First-principles data

Compound & Symmetry & Method & E$_{form}$ [eV per atom] & experimental value \\
\hline
Ba$_{4}$CuO$_{5}$ & P2$_{1}$/m & r2SCAN meta-GGA & -2.37 & - \\
USi$_{2}$B$_{2}$ & P4/mmm & r2SCAN meta-GGA & -0.32 & - \\
LiAuCl$_{2}$ & P4$_{2}$/mcm & r2SCAN+rVV10 & -1.10 & - \\
SrLaO$_{2}$Cl & Cmcm & r2SCAN+D3 & -3.29 & - \\
V3O2F4 & P42/mnm & r2SCAN meta-GGA & -2.99 & - \\
Sm(SeO$_{3}$)Cl & Pnma & r2SCAN+rVV10 & -2.24 & - \\
TaVO$_{4}$ & I4$_{1}$md & r2SCAN+U & -2.96 & - \\
SmO(OH) & P2$_{1}$/m & vdW-DF-cx & -2.66 & - \\
CaMn3CoB & P6/mmm & r2SCAN meta-GGA & -0.02 & - \\
NdIn4Te5 & R-3m & r2SCAN+rVV10 & -0.67 & - \\
Li12Ba4La & Pmm2 & r2SCAN meta-GGA & 0.05 & - \\
FeNi$_{3}$H & Pm$\bar{3}$m & r2SCAN meta-GGA & -0.06 & - \\
Ag$_{2}$Sn$_{2}$Te$_{3}$ & P$\bar{3}$m1 & r2SCAN+rVV10 & -0.15 & - \\
CrSbTe & P2$_{1}$/c & r2SCAN+rVV10 & -0.18 & - \\
Gd$_{2}$Pd$_{2}$Pb & P4/mbm & DFT (PBE) & -0.82 & - \\
KAsS2 & P212121 & r2SCAN meta-GGA & -0.74 & - \\
Ba2CaWO6 & C2/m & DFT (PBE) & -2.81 & - \\
LaPdAs & P63/mmc & r2SCAN meta-GGA & -1.40 & - \\
Sr$_{6}$Lu$_{17}$AgO$_{32}$ & Pm & PBE0 & -3.38 & - \\
ZrIn3 & I4/mmm & r2SCAN meta-GGA & -0.34 & - \\
CsK$_{2}$Cd$_{3}$As$_{3}$ & P6$_{3}$/mcm & r2SCAN+rVV10 & -0.51 & - \\
LaYAl2O6 & Pmn21 & DFT (PBE) & -3.26 & - \\
SrCa$_{2}$Zn$_{3}$Pb$_{3}$ & P3m1 & r2SCAN meta-GGA & -0.46 & - \\
delafossite YCuO2 & R-3m & DFT (PBE) & -2.38 & - \\
thallium cadmium trifluoride (TlCdF$_{3}$) & Pm$\bar{3}$m & r2SCAN+rVV10 & -2.27 & - \\
PbHgF3 & I4/mmm & r2SCAN+rVV10 & -2.05 & - \\
LuPaF$_{8}$ & P$\bar{4}$2m & r2SCAN+U & -4.20 & - \\
Sr$_{2}$PuRuO$_{6}$ & I4/m & r2SCAN meta-GGA & -2.68 & - \\
LBO (LiB$_{3}$O$_{5}$) & P1 & r2SCAN+D4 & -2.54 & Li2B6O10 (Pna21): formation enthalpy = -1113.7 kcal/mol (polycrystal, 298 K, solution calorimetry) \\
Ba$_{2}$ZnF$_{6}$ & I4/mmm & PBE0 & -3.53 & - \\
Co$_{3}$Fe$_{9}$O$_{16}$ & P2 & r2SCAN+U & -1.62 & - \\
ThTi$_{2}$H$_{6}$ & Imm2 & r2SCAN meta-GGA & -0.51 & - \\